DFT results

Task: estimate the DFT-PBEsol result for the (001) surface of MnNiGe in Pnma (3.5 Å film).
Answer: mean distance to the nearest neighbour 2.401 Å, distance between the film's outermost nuclei 2.396 Å and shortest distance between two atoms 2.321 Å

Q: What does DFT-r2SCAN give for the (010) surface of Sr4O3F2 in C2/m (3.6 Å film)?
A: The mean distance to the nearest neighbour is 2.281 Å, the distance between the film's outermost nuclei is 2.105 Å and the shortest distance between two atoms is 2.216 Å.

Q: What does r2SCAN+D3(BJ) give for a sheet of TaW2SnS8 in Cm (2 layers)?
A: The mean distance to the nearest neighbour is 2.440 Å, the height between the outermost atoms is 9.280 Å and the mean spacing of the layers is 6.113 Å.

Task: estimate the HSE06+D3 result for a 2D sheet of Hf2PtSe4Te2 in Cm, #8 (2-layer-thick film).
Answer: mean distance to the nearest neighbour 2.606 Å, height between the outermost atoms 9.931 Å and mean spacing of the layers 6.461 Å

Q: What does DFT-PBEsol give for the (100) surface of LaCo2SiP in I4mm (3.9 Å film)?
A: The mean distance to the nearest neighbour is 2.244 Å, the distance between the film's outermost nuclei is 2.805 Å and the shortest distance between two atoms is 2.152 Å.

Q: What does DFT-PBEsol give for the (10-11) surface of Rb2HfCl6 in R-3 (11.6 Å film)?
A: The mean distance to the nearest neighbour is 2.666 Å, the distance between the film's outermost nuclei is 8.650 Å and the shortest distance between two atoms is 2.430 Å.

Q: What does DFT-r2SCAN give for CoNi2Cu2(0001) surface in P-3m1, #164 (t_film = 10.2 Å)?
A: The mean distance to the nearest neighbour is 2.464 Å, the distance between the film's outermost nuclei is 8.099 Å and the shortest distance between two atoms is 2.454 Å.

Q: What does DFT-HSE06 give for pyrite-type SnN2(001) surface (t_film = 5.1 Å)?
A: The mean distance to the nearest neighbour is 1.678 Å, the distance between the film's outermost nuclei is 3.473 Å and the shortest distance between two atoms is 1.462 Å.

Q: What does DFT-r2SCAN give for Sr2Ca2Mg(110) surface in I4/mmm, #139 (t_film = 5.9 Å)?
A: The mean distance to the nearest neighbour is 3.531 Å, the distance between the film's outermost nuclei is 3.092 Å and the shortest distance between two atoms is 3.452 Å.

Q: What does DFT-r2SCAN give for PdAuNiSn2(11-20) surface in P3m1, #156 (t_film = 4.4 Å)?
A: The mean distance to the nearest neighbour is 2.633 Å, the distance between the film's outermost nuclei is 2.563 Å and the shortest distance between two atoms is 2.558 Å.

Q: What does DFT-r2SCAN give for the (001) surface of GaAl2PAs2 in Immm (11.3 Å film)?
A: The mean distance to the nearest neighbour is 2.494 Å, the distance between the film's outermost nuclei is 9.628 Å and the shortest distance between two atoms is 2.356 Å.

Task: estimate the DFT-HSE06 result for the (001) surface of BaAg2GeS4 in I222 (11.9 Å film).
Answer: mean distance to the nearest neighbour 2.428 Å, distance between the film's outermost nuclei 10.79 Å and shortest distance between two atoms 2.217 Å

Task: estimate the DFT-r2SCAN result for Hf5Zn(010) surface in Cmmm, #65 (t_film = 12.9 Å).
Answer: mean distance to the nearest neighbour 3.005 Å, distance between the film's outermost nuclei 10.63 Å and shortest distance between two atoms 2.957 Å

Task: estimate the DFT-r2SCAN result for CaAu4Cd2(100) surface in I4/mmm, #139 (t_film = 7.1 Å).
Answer: mean distance to the nearest neighbour 2.769 Å, distance between the film's outermost nuclei 5.793 Å and shortest distance between two atoms 2.670 Å

Task: estimate the DFT-r2SCAN result for AgIn4(110) surface in I4/mmm, #139 (t_film = 7.0 Å).
Answer: mean distance to the nearest neighbour 3.038 Å, distance between the film's outermost nuclei 5.047 Å and shortest distance between two atoms 2.857 Å

Task: estimate the DFT-PBEsol result for the (001) surface of BaCdS2 in Pnma (13.8 Å film).
Answer: mean distance to the nearest neighbour 2.631 Å, distance between the film's outermost nuclei 13.00 Å and shortest distance between two atoms 2.445 Å

Task: estimate the DFT-PBEsol result for a thin (111)-oriented layer of YSn3 (around 11 angstroms thick, outermost tin swapped out for lead).
Answer: mean distance to the nearest neighbour 3.141 Å, height between the outermost atoms 8.458 Å and distance from a replaced site to the nearest atom of the rest of the film 3.319 Å

Q: What does DFT-r2SCAN give for Ni3AgSn2Bi(010) surface in Cm, #8 (t_film = 10.4 Å)?
A: The mean distance to the nearest neighbour is 2.562 Å, the distance between the film's outermost nuclei is 8.573 Å and the shortest distance between two atoms is 2.442 Å.

Q: What does DFT-r2SCAN give for SrNiGe2(100) surface in Cmmm, #65 (t_film = 6.2 Å)?
A: The mean distance to the nearest neighbour is 2.609 Å, the distance between the film's outermost nuclei is 4.642 Å and the shortest distance between two atoms is 2.319 Å.

Task: estimate the DFT-HSE06 result for the (001) surface of TlPO3 in P21/c (6.0 Å film).
Answer: mean distance to the nearest neighbour 1.759 Å, distance between the film's outermost nuclei 4.107 Å and shortest distance between two atoms 1.476 Å

Task: estimate the DFT-r2SCAN result for the (110) surface of TiHfCN in P4/mmm (6.6 Å film).
Answer: mean distance to the nearest neighbour 2.162 Å, distance between the film's outermost nuclei 4.497 Å and shortest distance between two atoms 2.065 Å

Task: estimate the DFT-r2SCAN result for ZrPd2In(110) surface in P4/mmm, #123 (t_film = 4.8 Å).
Answer: mean distance to the nearest neighbour 2.697 Å, distance between the film's outermost nuclei 2.741 Å and shortest distance between two atoms 2.642 Å

Task: estimate the DFT-r2SCAN result for BaPdSn3(100) surface in I4mm, #107 (t_film = 4.9 Å).
Answer: mean distance to the nearest neighbour 2.869 Å, distance between the film's outermost nuclei 3.236 Å and shortest distance between two atoms 2.636 Å

Q: What does DFT-r2SCAN give for Sc4Rh3Cu(110) surface in P4/mmm, #123 (t_film = 4.5 Å)?
A: The mean distance to the nearest neighbour is 2.614 Å, the distance between the film's outermost nuclei is 2.342 Å and the shortest distance between two atoms is 2.584 Å.

Task: estimate the DFT-r2SCAN result for the (100) surface of HfCo2Ga5 in I4/mmm (3.9 Å film).
Answer: mean distance to the nearest neighbour 2.543 Å, distance between the film's outermost nuclei 2.420 Å and shortest distance between two atoms 2.448 Å

Task: estimate the DFT-r2SCAN result for Nb4B2SnGe(11-20) surface in P-6m2, #187 (t_film = 6.5 Å).
Answer: mean distance to the nearest neighbour 2.336 Å, distance between the film's outermost nuclei 5.238 Å and shortest distance between two atoms 2.184 Å

Q: What does r2SCAN+D3(BJ) give for a 2D sheet of Ca2HgBr6 in C2/m, #12 (2-layer-thick film)?
A: The mean distance to the nearest neighbour is 2.863 Å, the height between the outermost atoms is 9.579 Å and the mean spacing of the layers is 6.336 Å.

Q: What does DFT-r2SCAN give for SrLaAu3(010) surface in Cmcm, #63 (t_film = 14.3 Å)?
A: The mean distance to the nearest neighbour is 2.960 Å, the distance between the film's outermost nuclei is 11.54 Å and the shortest distance between two atoms is 2.734 Å.

Task: estimate the DFT-HSE06 result for rock-salt KBr(001) surface in Fm-3m, #225 (t_film = 16.4 Å).
Answer: mean distance to the nearest neighbour 3.318 Å, distance between the film's outermost nuclei 13.39 Å and shortest distance between two atoms 3.295 Å

Task: estimate the DFT-r2SCAN result for Ag3Cu2(11-20) surface in R-3m, #166 (t_film = 11.1 Å).
Answer: mean distance to the nearest neighbour 2.568 Å, distance between the film's outermost nuclei 10.22 Å and shortest distance between two atoms 2.372 Å

Q: What does DFT-r2SCAN give for Ti2Al5(100) surface in C2/m, #12 (t_film = 5.7 Å)?
A: The mean distance to the nearest neighbour is 2.713 Å, the distance between the film's outermost nuclei is 4.396 Å and the shortest distance between two atoms is 2.700 Å.

Task: estimate the DFT-r2SCAN result for Ti3TaGa2C2(11-20) surface in P3m1, #156 (t_film = 7.6 Å).
Answer: mean distance to the nearest neighbour 2.220 Å, distance between the film's outermost nuclei 6.132 Å and shortest distance between two atoms 2.006 Å